Compound & Symmetry & System & Theory & Result & expt. \\
\hline
HfSiC$_{2}$ & R3m & substitutional yttrium on the hafnium site, under +2.25% of biaxial strain in the (0001) plane (on the ordered crystal's own axes), 1 in 7 & PBE & lattice constant a 3.384 angstrom; cell length c 16.75 angstrom; mean dopant-site bond length (CN = 4) 2.308 angstrom; volume change per atom 0.942 % & - \\
CoAg & - & (11-20) film, about 8 Å thick & PBEsol & lattice constant a 4.479 angstrom; lattice constant b 4.616 angstrom; mean NN distance 2.434 angstrom; vertical distance between the top and bottom atoms 7.072 angstrom & - \\
palladium silicide (Pd$_{2}$Si) & P31m & substitutional zinc on the silicon site (site 2 of 2), 1 in 9 & r2SCAN & lattice constant a 6.466 angstrom; cell length c 3.545 angstrom; mean dopant-site bond length (CN = 9) 2.545 angstrom; volume change per atom 0.788 % & - \\
MgZn$_{2}$O$_{3}$ & P3m1 & - & PBE & lattice constant a 3.294 angstrom; cell length c 15.74 angstrom & - \\
ScTaFe$_{2}$ & Fm$\bar{3}$m & - & PBEsol & lattice constant a 6.055 angstrom; density 10.10 g/cm³; mean NN distance 2.622 angstrom; minimum interatomic distance 2.622 angstrom & - \\
CdHgBe$_{3}$Se$_{5}$ & Imm2 & - & PBE & lattice constant a 3.873 angstrom; lattice constant b 3.874 angstrom; cell length c 29.09 angstrom & - \\
TaNbC2 & P-6m2 & Mo substituting for Nb, 1 in 8 & PBEsol & lattice constant a 3.675 angstrom; cell length c 4.386 angstrom; mean dopant-site bond length (CN = 5) 2.128 angstrom; volume change per atom -0.523 % & - \\
CdI2-type hafnium disulfide & - & substitutional indium on the hafnium site, 1 in 9 & PBE+D3(BJ) & lattice constant a 3.626 angstrom; cell length c 5.679 angstrom; mean dopant-site bond length (CN = 6) 2.629 angstrom; volume change per atom -0.498 % & - \\
potassium niobate (KNbO$_{3}$) & P4mm & - & PBEsol & lattice constant a 3.970 angstrom; cell length c 4.061 angstrom; density 4.670 g/cm³; mean NN distance 2.097 angstrom; average distance d$_{avg}$ from Nb to the 6 nearest atoms 2.004 angstrom & a = 3.997 Å (tetragonal perovskite); KNbO3 (Amm2): density 4630 kg/m³ (single crystal) \\
vanadium monoxide (VO) & R$\bar{3}$m & substitutional titanium on the vanadium site, 1 in 16 & PBE & lattice constant a 3.187 angstrom; cell length c 6.569 angstrom; mean dopant-site bond length (CN = 6) 2.193 angstrom; volume change per atom 0.230 % & - \\
SiO2 & P1 & - & r2SCAN & lattice constant a 4.918 angstrom; lattice constant b 7.088 angstrom; cell length c 7.094 angstrom & - \\
TiPtSi & F$\bar{4}$3m & - & PBEsol & lattice constant a 5.841 angstrom; density 9.033 g/cm³; mean NN distance 2.529 angstrom; average distance d$_{avg}$ from Si to the 4 nearest atoms 2.529 angstrom & - \\
Cd$_{4}$Se$_{2}$STe & Pmm2 & substitutional phosphorus on the selenium site, 25% P & r2SCAN & lattice constant a 4.285 angstrom; lattice constant b 8.669 angstrom; cell length c 6.224 angstrom; mean dopant-site bond length (CN = 4) 2.508 angstrom; volume change per atom -1.767 % & - \\
MgMnO$_{3}$ & R$\bar{3}$ & - & r2SCAN & lattice constant a 4.930 angstrom; cell length c 13.69 angstrom & a = 4.945, c = 13.73 Å (ilmenite, 298 K) \\
Pb$_{4}$SnSe$_{4}$Te & R3m & substitutional bromine on the selenium site (site 3 of 4), 25% Br & PBEsol & lattice constant a 4.264 angstrom; cell length c 57.22 angstrom; mean dopant-site bond length (CN = 6) 3.278 angstrom; volume change per atom 3.065 % & - \\
ordered Zr$_{0.5}$Ti$_{0.5}$O$_{2}$ & Pc & - & r2SCAN & lattice constant a 4.976 angstrom; lattice constant b 4.959 angstrom; cell length c 5.371 angstrom & - \\
IGZO (InGaZnO$_{4}$) & R3m & substitutional mercury on the gallium site, 1 in 4 & PBEsol & lattice constant a 3.373 angstrom; mean dopant-site bond length (CN = 5) 2.141 angstrom; volume change per atom 3.442 % & - \\
chalcopyrite CdSiAs2 & I-42d & Ag substituting for Cd, 1 in 8 & r2SCAN & lattice constant a 5.937 angstrom; cell length c 10.82 angstrom; mean dopant-site bond length (CN = 4) 2.584 angstrom; volume change per atom -0.560 % & - \\
layered lithium cobalt oxide & - & substitutional chlorine on the oxygen site, 1 in 14 & PBE & lattice constant a 2.894 angstrom; cell length c 14.30 angstrom; mean dopant-site bond length (CN = 6) 2.259 angstrom; volume change per atom 5.396 % & - \\
PtAu & P4/mmm & In substituting for Au (next to 8 Au and 4 Pt), 1 in 12 & PBEsol & lattice constant a 2.828 angstrom; cell length c 12.07 angstrom; mean dopant-site bond length (CN = 12) 2.864 angstrom; volume change per atom 0.642 % & - \\
Mg$_{3}$ZnSn$_{2}$O$_{8}$ & R$\bar{3}$m & substitutional aluminum on the tin site, 1 in 4 & PBEsol & lattice constant a 6.026 angstrom; cell length c 14.68 angstrom; mean dopant-site bond length (CN = 4) 1.827 angstrom; volume change per atom -3.183 % & - \\
ordered Sn$_{0.125}$Si$_{0.875}$C & Cm & substitutional nitrogen on the carbon site (site 3 of 8), 1 in 16 & r2SCAN & lattice constant a 21.22 angstrom; lattice constant b 3.134 angstrom; cell length c 5.438 angstrom; mean dopant-site bond length (CN = 4) 1.950 angstrom; volume change per atom -0.433 % & - \\
3R-AgNiO2 & R-3m & Ge substituting for Ni, 25% Ge & PBE & lattice constant a 2.986 angstrom; cell length c 18.61 angstrom; mean dopant-site bond length (CN = 6) 1.938 angstrom; volume change per atom 2.303 % & - \\
In$_{6}$P$_{4}$SbAs & Pm & - & PBEsol & lattice constant a 7.375 angstrom; lattice constant b 4.253 angstrom; cell length c 10.43 angstrom & - \\
GeSiN$_{2}$O & Cm & - & PBEsol & lattice constant a 5.638 angstrom; lattice constant b 9.109 angstrom; cell length c 4.995 angstrom & - \\
Ga$_{2}$AlP$_{2}$As & P3m1 & substitutional silicon on the aluminum site, 1 in 4 & r2SCAN & lattice constant a 3.905 angstrom; cell length c 9.531 angstrom; mean dopant-site bond length (CN = 4) 2.354 angstrom; volume change per atom -0.671 % & - \\
ordered Sc$_{0.5}$Al$_{0.5}$N & Cm & substitutional strontium on the scandium site (site 2 of 3), 8.33% Sr & PBE & lattice constant a 17.71 angstrom; lattice constant b 3.336 angstrom; cell length c 5.159 angstrom; mean dopant-site bond length (CN = 4) 2.441 angstrom; volume change per atom 2.048 % & - \\
ordered Si$_{0.5}$Ge$_{2.5}$N$_{4}$ & Pm & substitutional antimony on the germanium site (site 5 of 5), 1 in 10 & PBEsol & lattice constant a 7.936 angstrom; lattice constant b 3.097 angstrom; cell length c 8.194 angstrom; mean dopant-site bond length (CN = 4) 2.049 angstrom; volume change per atom 2.744 % & - \\
ordered Si$_{0.5}$Ge$_{0.5}$ & P1 & substitutional arsenic on the germanium site (site 6 of 6), 1 in 24 & r2SCAN & lattice constant a 3.912 angstrom; lattice constant b 6.809 angstrom; cell length c 10.38 angstrom; mean dopant-site bond length (CN = 4) 2.444 angstrom; volume change per atom -0.036 % & - \\
Ni$_{2}$In$_{3}$ & P$\bar{3}$m1 & - & PBEsol & lattice constant a 4.343 angstrom; cell length c 5.277 angstrom; density 8.895 g/cm³; mean NN distance 2.614 angstrom; minimum interatomic distance 2.613 angstrom & a = 4.39, c = 5.3 Å (δ', D5_13) \\
ordered CaSe$_{0.5}$Te$_{0.5}$ & R3m & - & r2SCAN & lattice constant a 4.804 angstrom; cell length c 23.84 angstrom & - \\
cubic hafnium(IV) nitride & - & substitutional oxygen on the nitrogen site, 1 in 16 & PBE & lattice constant a 6.721 angstrom; mean dopant-site bond length (CN = 9) 2.481 angstrom; volume change per atom 0.442 % & - \\